{"formula": "Ti₈Fe₃CoIn₄", "sg": "P1", "xc": "PET-OMat-S (machine-learned potential)", "E_f [eV atom⁻¹]": -0.25}
{"formula": "Sr₈Ca(001) slab", "sg": "I4/mmm", "case": "d_slab = 11.8 Å", "xc": "BEEF-vdW", "E_vac − E_F [eV]": 2.68}
{"formula": "ZrRh₃B", "sg": "Pm3̄m", "case": "Cu-on-Rh substitution (CuRh), on 1 of 24 sublattice sites", "xc": "r²SCAN+rVV10", "substitution energy E_sub [eV]": 2.18}
{"formula": "SrAgBi", "sg": "P6₃mc", "xc": "HISS", "computed band gap [eV]": 0.46}
{"formula": "Ca₃Mg₂Ga", "sg": "C2/m", "case": "Cd-on-Ga substitution (CdGa), on 1 of 6 sublattice sites", "xc": "r2SCAN", "unit-cell edge length a [angstrom]": 5.397, "b lattice parameter [angstrom]": 16.28, "unit-cell edge length c [angstrom]": 7.851, "average distance from the dopant site to its 14 nearest neighbors [angstrom]": 3.553, "volume change per atom [%]": 0.876}
{"formula": "HfWSi(100) slab", "sg": "Pnma", "case": "d_slab = 6.9 Å", "xc": "r2SCAN", "E_vac − E_F [eV]": 3.34}
{"formula": "Mn₅Ir(101̄0) slab", "sg": "P6̄2m", "case": "d_slab = 11.3 Å", "xc": "PBEsol", "E_surf [J m⁻²]": 3.58}
{"formula": "Pt4In", "sg": "I4/m", "case": "(100) surface, 6.3 Å film", "xc": "PET-OMAD-S (machine-learned potential)", "E_surf [J m⁻²]": 1.64}
{"formula": "NaAg3TiTe4", "sg": "P-43m", "case": "Hg substituting for Ag, 1 in 12", "xc": "r2SCAN", "total spin magnetic moment of the cell [μB]": 1, "highest spin magnetic moment among all atomic sites [μB]": 0.496}
{"formula": "CaCu₂Zn₉", "sg": "P6/mmm", "case": "In-on-Zn substitution (InZn) (8-fold site), on 1 of 27 sublattice sites", "xc": "PBEsol", "density of states N(E) averaged over approximately E_F ± 0.4 eV [states/eV per atom]": 0.249}
{"formula": "HfGe2", "sg": "Cmcm", "case": "(100) surface, 5.7 Å film", "xc": "r2SCAN", "remark": "doubtful: the cell's symmetry or starting geometry may have kept it from a lower structure", "E_vac − E_F [eV]": 4.50}
{"formula": "PbSn2S2Se", "sg": "Cmc21", "case": "(100) surface, 11.3 Å film", "xc": "HSE06", "VBM depth below vacuum [eV]": 4.68}
{"formula": "V₂Ru₂Ga(110) slab", "sg": "Cmcm", "case": "d_slab = 8.9 Å", "xc": "PBEsol", "E_surf [J m⁻²]": 2.99}
{"formula": "Na2Nb2Se3S", "sg": "P3m1", "case": "(11-20) surface, 5.2 Å film", "xc": "r2SCAN", "VBM depth below vacuum [eV]": 4.32}
{"formula": "silver hexafluorotitanate", "sg": "P3̄1m", "case": "Mn-on-Ag substitution (MnAg), on 1 of 6 sublattice sites", "xc": "LDA+U", "total spin magnetic moment of the cell [μB]": 4.082, "highest spin magnetic moment among all atomic sites [μB]": 4.676}
{"formula": "CaY2Au2ZnIn3", "sg": "Imm2", "xc": "HSE06", "computed band gap [eV]": 0.00}
{"formula": "magnesium monosulfide(100) slab", "sg": "P4₂/mnm", "case": "d_slab = 10.2 Å", "xc": "PBEsol", "E_surf [J m⁻²]": 0.43}
{"formula": "SrPtZn(101̄0) slab", "sg": "P6̄2m", "case": "d_slab = 12.5 Å", "xc": "r2SCAN", "mean nearest-neighbor separation [angstrom]": 2.760, "extent of the slab's atomic coordinates along the surface normal [angstrom]": 11.86, "min. internuclear distance [angstrom]": 2.600}
{"formula": "TiMnTe₈", "sg": "P422", "xc": "PBEsol+SOC", "computed band gap [eV]": 0.00}
{"formula": "MgLa₂Y(100) slab", "sg": "C2/m", "case": "d_slab = 13.1 Å", "xc": "r2SCAN", "mean nearest-neighbor separation [angstrom]": 3.363, "extent of the slab's atomic coordinates along the surface normal [angstrom]": 10.97, "min. internuclear distance [angstrom]": 3.236}
{"formula": "LaPdSb2", "sg": "P4/nmm", "case": "(100) surface, 9.0 Å film", "xc": "optB88-vdW", "remark": "doubtful: it includes the strain energy of another functional's geometry", "E_surf [J m⁻²]": 0.92}
{"formula": "chalcopyrite copper thiogallate", "sg": "I4̄2d", "case": "Ta-on-Ga substitution (TaGa), on 1 of 8 sublattice sites", "xc": "PBEsol", "substitution energy E_sub [eV]": 1.63}
{"formula": "Hg₄ZnSe₂Te₃(112̄0) slab", "sg": "R3m", "case": "d_slab = 8.9 Å", "xc": "HSE06", "computed direct gap E_g,dir [eV]": 1.445}
{"formula": "ordered Hf₀.₃₇₅Ti₀.₆₂₅Si", "sg": "Pm", "case": "Sb-on-Si substitution (SbSi) (site 4 of 8), on 1 of 16 sublattice sites", "xc": "r2SCAN", "substitution energy E_sub [eV]": 2.03}